DFT results

## bare Si(001)-2×1, band of the bend of SiH bonded to two Cl and Ge (the lower in wavenumber of 2 such; one mode per cell) at the reacting site after the step SiH2Cl2(g) → SiHCl2* + H* (at the two atoms of one dimer (bare Ge and bare Ge)), 2.4 nm² per periodic cell
r2SCAN+rVV10 results
remark: not checked against measurements; this method's intensities are noisy on Si and Ge, and weak ones by twofold or more; the product may have lower forms
IR intensity per cell with the field normal to the surface: 78 km/mol

## α-cristobalite SiO₂(101) slab with single (Q3) silanols at a coverage of 4.9 nm⁻², C atom (in C12H31AlN3; bonded to 2 H, N and C; C-N 1.51 Å, C-C 1.51 Å; one of 2 alike) of reacted Al(NEt2)3 (turned into C12H31AlN3 (with H from the slab, on O)), areal coverage of 0.61 per square nanometer
r2SCAN ΔSCF on r2SCAN+rVV10 geometries results
remark: its lab check passed, but had no case like this; other products may be lower
binding energy Eb of the carbon 1s level with respect to the vacuum level of the surface without adsorbates (calibrated to one measured line): 291.63 eV

## gaseous MoBr2(CO)3⁺, doublet, cation of: dibromotricarbonylmolybdenum
ωB97X-D3(BJ) results
ZPVE: 0.709 eV

## HfZrO4 in Pc, Cu migration by the interstitial mechanism, an ordered alloy, path: the lowest for long-range travel along one line, charge +1
HSE results
remark: a rival form or path lies close; not checked against measurements
volume of migration, defined as +∂Em/∂p: 3.5 Å^3
strain derivative of the migration barrier for biaxial strain in the (001) plane (tensile positive): -87 meV/%
strain sensitivity of the diffusion (migration) barrier, ∂Em/∂ε, uniaxial stress along [100], tension positive: -69 meV/%

## H-passivated Si(001)-(2×1), reaction SnH4(g) + H* → SnH3* + H2(g) (exchange with a surface group; the two bonds swap partners) at a surface Ge atom next to Ge, in-plane supercell area 2.36 nm²
transition-state theory on r2SCAN+rVV10 results
remark: not checked against measurements
base-10 logarithm of the per-site rate (s⁻¹, per free site) of barrier crossing from the gas at 1 Torr and 400 °C: -9.3
base-10 logarithm of the per-site rate (s⁻¹, per free site) of barrier crossing from the gas at 1 Torr and 600 °C: -6.4
base-10 logarithm of the per-site rate (s⁻¹, per free site) of barrier crossing from the gas at 1 Torr and 800 °C: -4.5
base-10 logarithm of the per-site rate (s⁻¹, per free site) of barrier crossing from the gas at 1 Torr and 1000 °C: -3.2
log10[k(400 °C)/s⁻¹], starting from the adsorbed state: -1.1

## gas-phase reaction WF5(NH2) → WF5 + NH2
a collision-limit estimate on ωB97M(2)//PBE0-D3(BJ) results
remark: not checked against measurements
common logarithm of an upper bound on the high-pressure-limit rate constant in s⁻¹ at 200 °C: -17.7
common logarithm of an upper bound on the high-pressure-limit rate constant in s⁻¹ at 300 °C: -11.3
common logarithm of an upper bound on the high-pressure-limit rate constant in s⁻¹ at 400 °C: -6.8

## hexagonal wurtzite ZnO, (0001) film, +1% biaxial strain, lowest-barrier unconstrained switching path found, 48 f.u.
HSE06 on r2SCAN+rVV10 geometries results
calculated energy gap (at the transition state): 2.59 eV

## monoclinic HfO₂ in P2₁/c, B interstitial (Bᵢ), total magnetic moment 1 μB for q = +2 and 0 μB for q = +1, metastable configuration at q = +2
HSE results
remark: one charge is never the lowest (negative U)
mass-weighted lattice relaxation ΔQ between the +2 and +1 charge states: 2.83 amu^½ Å
largest atomic displacement between the +2 and +1 charge states: 0.18 Å

## amorphous oxide with a metal composition of In:Ga:Zn = 4:2:3, In atom (with a share of the trapped electrons; neighbours O at 2.12, 2.15, 2.19, 2.36 and 2.42 Å; nearest metal Zn at 2.78 Å; 4.71 Å from the defect) at interstitial H (charge -1; as a hydroxyl; nearest metals Ga at 2.3 Å, Zn at 2.5 Å, Zn at 2.5 Å, Zn at 2.5 Å and Ga at 2.6 Å)
HSE06 ΔSCF on r2SCAN geometries results
remark: not checked against measurements; a learned potential made the glass; it may ionize in a larger cell; metals trap two of the electrons, and in HSE06 such forms are almost never as stable as charge +1; without the cell's charged background, about 0.2 eV higher per unit of positive charge
In 3d chemical shift in binding energy, referenced to the average of all In sites in the defect-free film: -1.03 eV

## bilayer of a-Al₂O₃ on top of a-SiO₂, Al atom (bonded to 5 O at 1.73 to 1.91 Å; 4.3 Å into the amorphous Al2O3 from the interface) in a stack
HSE06 ΔSCF results
remark: atoms' shifts narrowly missed their lab check; one small model of the interface; the frozen core made Al's shifts 12% off in test molecules
aluminum 2p binding energy minus its average over the interior of the amorphous Al₂O₃ layer: -0.32 eV

## MoSi₂(211) surface in I4/mmm, outer planes as cut: Si/Si/Mo/Si at depths of 0.0/0.5/0.9/1.4 Å, axes: 3.2 × 3.2 × 7.9 Å
optB88-vdW//rev-vdW-DF2 results
remark: not checked against measurements
surface energy per unit area (at mid-range chemical potentials): 2.46 J m-2

## the Σ83 (735)[11-2] symmetric tilt grain boundary in fcc Rh
PBEsol + Landauer transport results
remark: the same calculation in r2SCAN missed its lab check
Sharvin-corrected specific resistance: 0.474 fΩ m²
mean electron reflectance: 51.8 %
ballistic Landauer conductance per unit area: 1.094 ×10¹⁵ S/m²

## amorphous Si₃N₄ surface with 4.3 NH₂ nm⁻² and 4.3 NH nm⁻², H2O adsorbed on a full inhibitor layer of hexafluoroacetylacetone (enol) (bound by Hhfac + NH2* → C5HO2F6* + NH3; 1.7 per nm²), in-plane cell area 1.16 nm²
r2SCAN+rVV10 results
remark: this method missed its lab check on layers' densities and losses; one patch of a glass that a learned potential made; the slab has a lower form
E_ads of the molecule (negative = bound): -0.37 eV

## w-GaN:B with B at 4.17% of cation sites, (0001) film, 0% biaxial strain, one Ga₄₆B₂N₄₈ SQS, single-domain
r2SCAN+rVV10 results
e33 (clamped-ion): -0.86 C/m2
internal-strain term of e33: 1.60 C/m2
clamped-ion C33: 479 GPa

## transition state of the gas-phase ligand exchange SiCl4 + Al(N(CH3)2)3 → SiCl3N(CH3)2 + Al(N(CH3)2)2Cl, reaction path with 2S+1 = 1
ωB97X-D3(BJ) results
magnitude of the imaginary vibrational frequency: 108 1/cm
Hirshfeld charge of the first reactant fragment: 0.16 e

## an O vacancy near the interface of SiO2 on Si(001), 0.0 Å into the Si from interface 1, total charge 0, reaction: Si-Si + HF → Si-F + H-Si
HISS results
remark: one path at one site in one model; an end point may not be fully relaxed; the reactants have a lower arrangement; not checked against measurements
initial-state energy relative to the isolated neutral site and gas-phase HF: 0.08 eV

## amorphous In-Ga-Zn oxide (In:Ga:Zn = 1:2:1), In atom (bonded to 6 O at 2.09 to 2.48 Å), defect-free, quenched sample 4
LAK on r2SCAN geometries results
remark: such values missed their lab check, which had only other elements; a learned potential made the glass
¹¹⁵In NQCC (C_Q): 155 MHz

## antiparallel bilayer ZrSe₂ sliding from AbC AcB to AbC BaC stacking, in-plane lattice strained +2% along both axes, site letters run upward, cations lowercase and anions uppercase
rev-vdW-DF2 results
remark: not checked against measurements
lattice parameter fixed to that of the isolated monolayer at the same strain: 3.844 Å
change in the potential step ΔV = V(vacuum above) − V(vacuum below): -140.2 mV
2D ferroelectric polarization (half the magnitude of the out-of-plane dipole change per area on switching): 0.621 pC/m
C11 (2D, monolayer): 59.4 N/m
C12 (2D, monolayer): 8.8 N/m

## P substituting for Cu at the (211) twin boundary in θ-CuAl2, 2.71 solute atoms per nm²
r²SCAN results
remark: may include another fault beside the boundary
shortest phosphorus-copper distance: 2.34 Å
shortest phosphorus-aluminum distance: 2.54 Å
q_Bader(P solute): -1.78 e
solute-induced expansion normal to the boundary (relative to the clean boundary): 0.02 Å

## SiFCH₃* → CH₃* + SiF* on Si-terminated CoSi₂(111)
harmonic transition-state theory on RPBE//rev-vdW-DF2 results
log10 k_fwd (s⁻¹) at 200 °C: -2.6
log10 k_fwd (s⁻¹) at 300 °C: 0.1
log10 k_fwd (s⁻¹) at 400 °C: 1.9
log10 kb (s⁻¹ per site, unit coverages) at 300 °C: 1.0

## Si-Si bond oxidation by peracetic acid in water (Si cluster model SiH₂(OH)-SiH₂F), alternative path (not the lowest found) via multi-step oxidation, 3 extra explicit waters, 1 M etchant
PBE0-D3(BJ)/SMD//B3LYP-D4 results
remark: this method missed its lab check
Gibbs free energy of activation ΔG‡ at 25 °C for the greatest climb from the reactants or any previously reached minimum: 61.4 kJ mol⁻¹

## monoclinic P21/c ZrO₂ doped with 6.25% Si on the cation sites, film constrained in plane to the (001) net of the polar phase, biaxially strained by -3%, own lowest-energy orientation, alloy modeled by one Zr₃₀Si₂O₆₄ SQS
r2SCAN+rVV10 results
remark: not checked against measurements
εr^S (static, mean): 18.9
out-of-plane static dielectric constant (constant strain, long axis parallel to the film normal, twofold axis perpendicular to it): 16.0
average high-frequency dielectric constant ε∞: 4.80
lowest principal static dielectric constant at constant strain: 15.6
intermediate principal static dielectric constant at constant strain: 19.9
maximum principal value of the clamped static dielectric tensor (constant strain): 21.1

## gaseous C2H4, name: ethylene
CCSD(T)//ωB97X-D3(BJ) results
VIE: 10.75 eV
ionization energy (adiabatic): 10.47 eV

## Mo (110), bare, reaction Mo(C6H6)2 → C12H11Mo* + H* (by C-H scission) at a full inhibitor layer of aniline (bound by aniline → C6H6N* + ½ H2; 2.6 per nm²), less one molecule per cell,, 10 Pa gas pressure, 1.54 nm² cell
transition-state theory on r2SCAN+rVV10 results
remark: not checked against measurements; a structure isn't fully relaxed; with estimated vibrations
log10 of the reaction probability per impingement at T = 250 °C: 0.0

## gas-phase dissociative ionization e⁻ + Ta(NtBu)(NEt2)3 → Ta(NEt2)3 + NtBu⁺ (rearranged) + 2 e⁻
r2SCAN-D4//ωB97X-D3(BJ) results
remark: not checked against measurements
thermochemical threshold Eth(0 K): 12.09 eV

## otherwise clean Si(001)-(2×1) with one C substituent in the nearest equivalent top site unbonded to the site, reaction SiH3* → SiH2* + H* (decomposition of an adsorbed fragment; the group's H moves to a surface Si atom that is three or more bonds from its site, and its Si atom bonds to a surface Si atom that is bonded to its site) at the two atoms of one dimer (Si-SiH3 and Si-H), in-plane supercell area 2.36 nm²
r2SCAN+rVV10 results
remark: not checked against measurements; a bare dimer is flat rather than buckled in some state
ΔEr (product at best site found): -0.84 eV

## gaseous Ga(C2H5)2(SiH3)
ωB97X-D3(BJ) results
magnitude of the dipole moment: 1.28 D

## CH₂NH adsorbed on the Si-terminated Mo₅Si₃(110) surface
detailed balance with unit sticking on r2SCAN+rVV10//rev-vdW-DF2 results
remark: the same calculation in rev-vdW-DF2 missed its lab check on binding energies
log10 k_des(200 °C) in s⁻¹: -6.8
log10 k_des(300 °C) in s⁻¹: -2.5
log10 k_des(400 °C) in s⁻¹: 0.6

## regular Al-Sn bond near the interface of amorphous Al2O3 on SnO(001), 0.7 Å into the SnO from interface 1, total charge 0, reaction: Al-Sn + H2O → Al-OH + H-Sn
RPBE results
remark: one path at one site in one model; an end point may not be fully relaxed; not checked against measurements
Ea,rev: 1.64 eV

## the aqueous reaction NH3 + Si(OH)3(OAl(OH)2(H2O)) → Si(OH)4 + Al(OH)2(NH2)(H2O), undissociated molecules at 1 mol/L in pure water, no explicit solvent
LC-ωPBE-D3(BJ)/SMD//B3LYP-D4 results
remark: checked against only a few measurements
free-energy change ΔG from reactants to products at 25 °C: -12.6 kJ mol⁻¹

## silicon nitride wet-etch step in which aqueous H₃O⁺ breaks the Si-N bond of the model cluster Si(NH₂)(OH)₂-NHSiH₃ by acid hydrolysis, 3 additional explicit water molecules, 1 M etchant, associative mechanism
DLPNO-CCSD(T)/CBS//B3LYP-D4 plus ωB97M-V/SMD solvation results
remark: this method missed its lab check
ΔG(isolated reactants → Si–N cleavage TS4) at 25 °C: -25.5 kJ mol⁻¹
Gibbs free energy of the product complex relative to the separated reactants at 25 °C: -54.4 kJ mol⁻¹

## InGaZnO₄ in P2/m, H–vacancy complex (Hᵢ–V_Zn), row-ordered Ga/Zn, charge state -1, Cs symmetry
r²SCAN results
bond length r(H–O) in the defect centre: 0.980 Å
H···O distance from the defect H atom to the nearest acceptor it points toward: 2.311 Å
total spin magnetic moment: 0 μ_B